Computed values

At the HSE06 level, Sr$_{2}$ZnO$_{6}$H$_{6}$ in P2$_{1}$/c shows a calculated least direct gap of 5.46 eV and a calculated band gap with spin-orbit coupling of 5.46 eV.
At the HSE06 level, NiCuSbS$_{4}$ in Imma shows a calculated least direct gap of 0.68 eV and a calculated band gap with spin-orbit coupling of 0.67 eV.
According to HSE06, BiMnO(PO4) in P21/c has a calculated least direct gap of 4.14 eV and a calculated band gap with spin-orbit coupling of 3.61 eV.
At the HSE06 level, BSF in Amm2 shows a calculated least direct gap of 3.97 eV and a calculated band gap with spin-orbit coupling of 3.60 eV.
According to HSE06, Cr$_{2}$Se$_{2}$BrCl in Pmm2 has a calculated least direct gap of 1.13 eV.
According to HSE06, RhAgF$_{6}$ in P2$_{1}$/c has a calculated least direct gap of 1.54 eV.
According to HSE06, TiCr$_{2}$Tl$_{2}$Se$_{6}$ in C2/m has a calculated least direct gap of 0.98 eV and a calculated band gap with spin-orbit coupling of 0.69 eV.
At the r²SCAN level, FeBaAsF in P4/nmm shows a calculated least direct gap of 0.64 eV.
According to HSE06, C11H9F3N4O2 in P-1 has a calculated least direct gap of 2.51 eV and a calculated band gap with spin-orbit coupling of 2.43 eV.
At the HSE06 level, C15H10Br2O in P-1 shows a calculated least direct gap of 4.79 eV and a calculated band gap with spin-orbit coupling of 4.75 eV.
At the HSE06 level, C$_{5}$H$_{6}$N$_{3}$NaO$_{7}$ in P2$_{1}$/m shows a calculated least direct gap of 3.30 eV and a calculated band gap with spin-orbit coupling of 3.28 eV.
At the HSE06 level, InLaCa$_{2}$Se$_{4}$ in P2/m shows a calculated least direct gap of 0.95 eV, a calculated band gap with spin-orbit coupling of 0.26 eV and a calculated least direct gap with spin-orbit coupling of 0.95 eV.